{"compound": "MoSeTe", "space_group": "No. 164", "method": "DFT-LDA", "electron band mass [mₑ]": 0.52}